{"formula": "Y-Cu-Sn compound Y2CuSn6", "sg": "Cmmm", "xc": "r2SCAN meta-GGA", "volume [Å³ per atom]": 24.7}
{"formula": "La-Fe-Ni compound LaFe2Ni3", "sg": "P6/mmm", "xc": "r2SCAN meta-GGA", "volume [Å³ per atom]": 14.9}
{"formula": "Sc-Pd-In compound ScPd4In", "sg": "C2/m", "xc": "r2SCAN meta-GGA", "volume [Å³ per atom]": 16.4}
{"formula": "Ta3NbRu", "sg": "C2/m", "xc": "r2SCAN meta-GGA", "volume [Å³ per atom]": 17.0}
{"formula": "Y2B4C", "sg": "Immm", "xc": "r2SCAN meta-GGA", "volume [Å³ per atom]": 11.7}
{"formula": "LaPdCuSi2", "sg": "I-4m2", "xc": "r2SCAN meta-GGA", "volume [Å³ per atom]": 17.7}
{"formula": "PaIrSi2", "sg": "Cmcm", "xc": "r2SCAN meta-GGA", "volume [Å³ per atom]": 17.7}
{"formula": "Ba-Au-Zn compound Ba2AuZn3", "sg": "Fmmm", "xc": "r2SCAN meta-GGA", "volume [Å³ per atom]": 28.0}
{"formula": "CsIn2WF8 (cesium indium tungsten fluoride)", "sg": "P-1", "xc": "r2SCAN+U", "volume [Å³ per atom]": 18.8}
{"formula": "K3Ce3PuS8 (potassium cerium plutonium sulfide)", "sg": "R-3m", "xc": "r2SCAN+rVV10", "volume [Å³ per atom]": 29.1}
{"formula": "Hf-Mn-In compound Hf3Mn2In3", "sg": "P-62m", "xc": "r2SCAN meta-GGA", "volume [Å³ per atom]": 19.8}
{"formula": "Y2RuPt3Ge4 (yttrium ruthenium platinum germanide)", "sg": "P-4m2", "xc": "r2SCAN meta-GGA", "volume [Å³ per atom]": 18.1}
{"formula": "SnON", "sg": "C2/m", "xc": "r2SCAN+rVV10", "volume [Å³ per atom]": 18.6}
{"formula": "Fe-Co compound Fe4Co", "sg": "R-3m", "xc": "r2SCAN meta-GGA", "volume [Å³ per atom]": 11.5}
{"formula": "Pd8SbAs2", "sg": "C2/m", "xc": "r2SCAN meta-GGA", "volume [Å³ per atom]": 15.9}
{"formula": "ZrSn(PO4)2", "sg": "C2/m", "xc": "r2SCAN meta-GGA", "volume [Å³ per atom]": 14.0}